Q: What does scalar-relativistic LDA give for the Nb + Rh system (two neutral atoms in free space) (lowest electronic state found, classical scattering by the repulsive part of the potential, by centre-of-mass energy) (remark: not checked against measurements)?
A: The transport cross section at 100 eV is 4.37 Å², the transport cross section at 300 eV is 2.97 Å², the transport cross section at 1000 eV is 1.76 Å² and the transport cross section at 3000 eV is 0.939 Å².

Q: What does transition-state theory on r2SCAN+rVV10 give for the reaction O-Mo(NtBu)2(NMe2)* + H2O → O-Mo(NtBu)2(OH)* + HNMe2 (co-reactant's ligand exchange; following O-H* + Mo(NtBu)2(NMe2)2 → O-Mo(NtBu)2(NMe2)* + HNMe2; the grafted Mo is bonded to one O of the surface) on α-cristobalite SiO2(101) surface with a single-silanol density of 4.9 nm⁻² (1.63 nm² cell) (remark: this method missed its lab check on barriers; the products lie above the transition state)?
A: The base-10 logarithm of the rate constant (s⁻¹) at 400 °C, with the adsorbed state as the initial state is 9.0.

Task: estimate the DFT-r2SCAN result for interstitial Os (Os_i) in Al3Os2 (I4/mmm) (remark: this method missed its lab check on diffusion in compounds; its lowest form is Os on Al's site plus Al interstitial; a lower path may exist; uses lower magnetic states in which it wasn't relaxed).
Answer: c-direction migration barrier E_m (reference: lowest metastable intermediate on the path) 0.51 eV and saddle-point energy relative to the unreconstructed defect, along c 0.62 eV

Q: What does HSE06 + Boltzmann transport with a constant mean free path give for cuprostibite (Cu2Sb) (r2SCAN structure) (remark: the same calculation in r2SCAN missed its lab check)?
A: The apparent Hall density at T = 295 K based on the magnitude of the average R_H is 4.39 ×10²² cm⁻³ and the Hall mobility μ_H at 295 K per nanometer of mean free path is 1.20 cm²/(V s).

Q: What does harmonic transition-state theory on r2SCAN+rVV10//rev-vdW-DF2 give for the surface reaction CCHCHCHO* + O* ⟶ CCHCHCO* + OH* on the Ru(10-11) slab (remark: the same calculation in rev-vdW-DF2 missed its lab check on barriers)?
A: The log10 of the site-normalized forward rate constant in s⁻¹ at unit coverages, 200 °C is -1.4, the log10 of the site-normalized forward rate constant in s⁻¹ at unit coverages, 300 °C is 1.2, the log10 of the site-normalized forward rate constant in s⁻¹ at unit coverages, 400 °C is 3.0 and the log10 of the site-normalized backward rate constant in s⁻¹ at unit coverages, 300 °C is 1.4.

Q: What does PBEsol + a Boltzmann size-effect model give for L12 Cu3Pd (Pm-3m) (averaged over orientations, single crystal with fully diffuse surfaces) (remark: not checked against measurements; its bulk resistivity comes from a calculation that missed its lab check)?
A: The resistivity of a 5 nm wide square wire at 295 K is 18.7 uOhm cm, the resistivity of a 10 nm wide square wire at 295 K is 10.8 uOhm cm, the resistivity of a 20 nm wide square wire at 295 K is 6.70 uOhm cm and the resistivity of a 50 nm wide square wire at 295 K is 4.20 uOhm cm.

Task: estimate the ωB97M-V//ωB97X-D3(BJ) result for the gas-phase dissociation Mo(tBu)Cl5⁻ (rearranged) → MoCl5⁻ + tBu (remark: not checked against measurements; far from the other functionals; spin-contaminated; lacks the spin-orbit correction).
Answer: reaction energy for dissociation at 0 K 0.28 eV

Q: What does rev-vdW-DF2 give for an ordered monolayer of the amine C8H19N (R-NH2 → RNH2*, R = octyl) on clean Cu2O(111) (4.84 molecules per nm², 3 per cell) (remark: not checked against measurements; a non-stoichiometric surface may be more stable; not every molecule is bonded to the surface; includes a rearrangement of the surface)?
A: The ΔE_rxn per molecule (vs uncoated surface + gas, negative if favourable) is -1.87 eV and the energy change per unit area on reaction of the gas with the uncoated surface (negative if energy is released) is -9.0 eV/nm².

Q: What does DFT-PBEsol give for barium-doped TiO2 anatase with interstitial hydrogen (1 Ba in place of Ti and 2 H_int in 16 formula units) (lowest arrangement found, stress-free, space group C2, the ideal anatase cell's axes a ≤ b) (remark: the same calculation in r2SCAN+rVV10 missed its lab check)?
A: The a-axis soft-mode frequency is 249 cm^-1, the ω_soft (E ∥ b) is 249 cm^-1, the c-axis soft-mode frequency is 276 cm^-1, the relative weight of the soft mode in the phonon part of the permittivity (E ∥ a) is 0.23, the Δε_soft/ε_ion along b is 0.23 and the fraction of the c-axis ionic permittivity due to the soft mode is 0.12.

Task: estimate the LC-ωPBE-D3(BJ)/SMD//B3LYP-D4 result for the aqueous reaction Cl2 + SiH(SiH3)3 → SiH3Cl + SiHCl(SiH3)2 (undissociated molecules at 1 mol/L in pure water, no explicit solvent) (remark: checked against only a few measurements).
Answer: reaction free energy at 25 °C -343.5 kJ/mol

Q: What does r2SCAN+rVV10 give for a Co atom (in C10H9Co2O4; bonded to 4 C and Co, and to 2 Al and Ru of the surface) of reacted dicobalt hexacarbonyl tert-butylacetylene (split into C10H9Co2O4 (on Al and Ru), 2 × CO (on Ru) and H (on Ru)) on pristine RuAl(110) (coverage 1.00 per nm²) (remark: other products may be lower)?
A: The shortest Co-C bond distance is 1.75 Å, the longest Co–C bond length is 2.07 Å, the length of the Co–Co bond is 2.60 Å, the shortest adsorbate–surface Co–Al distance is 2.46 Å, the d_max(Co–Al_surf) is 2.71 Å and the d(Co–Ru_surf) is 3.00 Å.

Q: What does RPBE//r2SCAN+rVV10 give for the etch step (*Si)GeH2F + H2O(g) → *SiH + GeH2F(OH)(g) (H2O breaking the last Ge-Si back bond) on (111) surface of silicon with every outermost atom terminated by a single hydrogen atom (1.15 nm² cell) (remark: not checked against measurements)?
A: The energy change on adsorption of the intact reactant (negative if bound) is 0.01 eV, the ΔE_rxn with reactants and products at infinite separation is -0.06 eV, the ΔE (separated reactants → adsorbed products) is 0.06 eV and the desorption energy of the gas-phase product is -0.12 eV.